Computed values

compound, symmetry, system, functional, remark, result
FeCoNiZnN, "Pmmm, No. 47", -, GGA-PBEsol, -, volume 10.2 Å³/atom
Hf4C3N, "P4/mmm, No. 123", -, PET-MAD-S 1.6 (machine-learned potential), -, lowest optical phonon at the zone centre (negative if imaginary) 98.84 cm⁻¹
MgZrNi2, "Fm-3m, No. 225", applied [001]–[110] shear of +0.75%, PET-MAD-S 1.6 (machine-learned potential), without LO-TO splitting, highest zone-center phonon 295 cm-1
W5Pt, Cmmm, -, GGA-PBEsol, without LO-TO splitting, highest zone-center phonon 203 cm-1